Simulation summary

CdMnWI7 in C2 / r²SCAN+U+rVV10 / ΔE vs. competing phases 50 meV per atom
CsCaCl3 in I4/mcm / a fit to the RPA's screening (on r²SCAN's bands) / screening parameter 1.26 Å⁻¹
PbSO4 in I-42m / HSE06 / calculated bandgap 5.74 eV
NaBaPb6 in P4/mmm / r²SCAN+rVV10 / magnetic moment per atom 0.00 μ_B/atom